Calculated properties

compound, symmetry, case, method, remark, result
perovskite KTaO3:Na (4 Na_K per 8 f.u.), -, "one quasi-random cell, stress-free, space group Pmm2, pseudocubic axes a ≤ b ≤ c", r²SCAN+rVV10, this method missed its lab check; functionals give different space groups; its force constants are noisier than usual; the soft mode is very sensitive to the pseudopotentials, frequency of the soft mode polarized along a 101 cm^-1; soft-mode frequency (E ∥ b) 64 cm^-1; soft-mode wavenumber along c 85 cm^-1; a-axis soft-mode contribution normalized to the a-axis ionic dielectric constant 0.83; ratio of the soft-mode dielectric strength to the ionic permittivity along b 0.81; relative contribution of the soft mode to the lattice dielectric constant along c 0.44
pristine Ge(100) in the p(2×2) buckled-dimer reconstruction after an uptake of 1.6 HCl nm⁻², -, "recoil ejection of H from the surface, kick along the outward normal to the H atom, which has 1 H-Ge bond to the surface and lies 0.51 Å below the highest atom, 1.28 nm² cell at 0 K", r2SCAN meta-GGA, -, r(H–Ge) of the bond to the substrate prior to the kick 1.54 Å; net Bader charge of the kicked hydrogen atom prior to recoil -0.25 e
gaseous NiOBr, -, name: bromooxonickel, G0W0@ωB97X-D3(BJ)//ωB97X-D3(BJ), not checked against measurements, "BE of occupied level 1 (levels counted from the highest, degeneracies grouped) 10.6 eV; BE of occupied level 2 (levels counted from the highest, degeneracies grouped) 10.7 eV; BE of occupied level 3 (levels counted from the highest, degeneracies grouped) 10.8 eV; BE of occupied level 4 (levels counted from the highest, degeneracies grouped) 11.9 eV; BE of occupied level 5 (levels counted from the highest, degeneracies grouped) 11.9 eV; BE of occupied level 6 (levels counted from the highest, degeneracies grouped) 12.0 eV"
sinoite (disilicon dinitride oxide), -, "pair made of a C dopant on a N site and a C dopant on a N site, charge -1, spin 1/2, about C1 symmetry, nucleus: C with 3 Si at 1.78 to 1.80 Å, part of the defect and with the most spin", r²SCAN on HSE06 geometries, -, net spin within the atom's Voronoi cell 0.629 electrons
β-Si3N4(0001) with 6.0 NH2 and 6.0 NH per nm², -, "band of the twist of SiH2 bonded to I and N (mixed with the bend of NH bonded to two Si; one mode per cell) at the reacting site after the step N-H* + SiH2I2 → N-SiH2I* + HI, 1.5 nm² cell", DFT (PBEsol), not checked against measurements; the product may have lower forms, IR intensity per cell with the field normal to the surface 58 km/mol
gaseous NiCl2, -, name: nickel dichloride, r²SCAN-D4//ωB97X-D3(BJ), "not checked against measurements; this method's vertical and adiabatic electronic energies are in an impossible order, so at least one is poor", vertical ionisation energy (VIE) 10.76 eV
Al7BN8, "Cm, #8", "C dopant on a B site, an ordered alloy", DD-RSH-CAM, -, "d_min(C–N), q = -2 1.52 Å; displacement of C from the lattice site in charge state -2 0.93 Å"
clean (100) surface of molybdenum, -, "recoil ejection of Mo from the surface, kick 25° from the outward normal at a random open azimuth to the Mo atom, which has 9 Mo-Mo bonds to the surface and is outermost, 0.79 nm² cell at 0 K, one trajectory after a recoil of 8.699 eV", r²SCAN molecular dynamics, -, atomic-sphere magnetic moment of the Mo at t = 14.05 fs 0.00 Bohr magnetons; atomic-sphere magnetic moment of the Mo at t = 30.96 fs 3.30 Bohr magnetons; atomic-sphere magnetic moment of the Mo at t = 46.84 fs 3.76 Bohr magnetons; atomic-sphere magnetic moment of the Mo at t = 67.02 fs 4.07 Bohr magnetons; atomic-sphere magnetic moment of the Mo at t = 88.89 fs 4.25 Bohr magnetons; atomic-sphere magnetic moment of the Mo at t = 115.78 fs 4.36 Bohr magnetons
amorphous InGaO_x (In/Ga = 2/1), -, "In atom (bonded to 6 O at 2.04 to 2.47 Å), defect-free, quenched sample 6", r²SCAN with semicore states, "such values missed their lab check, which had only other elements; a learned potential made the glass", ¹¹⁵In quadrupolar coupling constant C_Q 440 MHz
"W/Zr(0001) (single adatom, B step, triangular microfacet)", -, -, DFT (PBEsol), "the adatom is metastable, as it's lower once it enters or rearranges the surface", E(step foot) − E(terrace) -1.542 eV
adsorbate-free Ir(111), -, "band of the rock of CH3 bonded to Ir (mixed with the rock of CH3 bonded to Ga; 2 modes per cell) at the reacting site after the step GaMe3 → GaMe2* + Me*, 1.0 nm² cell", DFT (PBEsol), not checked against measurements; the product may have lower forms, IR intensity per cell with the field normal to the surface 1.1 km/mol
a-SiO2 at a surface coverage of 4.1 OH/nm², -, "reaction (O)2Zr(C5H5)(NMe2)* + H2O → (O)2Zr(C5H5)(OH)* + HNMe2 (co-reactant's ligand exchange; following O-H* + ZrCp(NMe2)3 → O-Zr(C5H5)(NMe2)2* + HNMe2 and then O-H* + O-Zr(C5H5)(NMe2)2* → (O)2Zr(C5H5)(NMe2)* + HNMe2; the grafted Zr is bonded to two O of the surface), 1.45 nm² cell", transition-state theory on RPBE//r²SCAN+rVV10, r2SCAN+rVV10 missed its lab check on barriers; a higher saddle may lie on the way; one patch of a glass that a learned potential made; the reference surface relaxed to a lower form, log10 of the reaction rate per free site (s⁻¹) from the gas phase at 1 Torr and 100 °C -3.4; log10 of the reaction rate per free site (s⁻¹) from the gas phase at 1 Torr and 200 °C -2.3; log10 of the reaction rate per free site (s⁻¹) from the gas phase at 1 Torr and 300 °C -1.6; log10 of the reaction rate per free site (s⁻¹) from the gas phase at 1 Torr and 400 °C -1.0; log10(kf/s⁻¹) at 100 °C starting from the adsorbed pre-reaction complex 1.9; log10(kf/s⁻¹) at 200 °C starting from the adsorbed pre-reaction complex 3.8